Computed values

[r2SCAN molecular dynamics] bare (100) face of Ge with tilted dimers in p(2×2) periodicity, recoil ejection of Ge from the surface, kick along the outward normal to the Ge atom, which has 4 Ge-Ge bonds to the surface and lies 1.62 Å below the highest atom, 1.28 nm² cell at 0 K (remark: not checked against measurements): outward kinetic energy of escaped germanium (estimated, 9.06 eV recoil) = 0.14 eV, outward kinetic energy of escaped germanium (estimated, 9.558 eV recoil) = 0.91 eV